Er3CuGeS7 (space group P63), calculated at 300 K | r²SCAN | κL ∥ a (within one 100 nm grain): 1.2 W/(m K) | κL ∥ b (within one 100 nm grain): 1.2 W/(m K) | lattice thermal conductivity along the c axis within a single 100 nm grain: 1.5 W/(m K)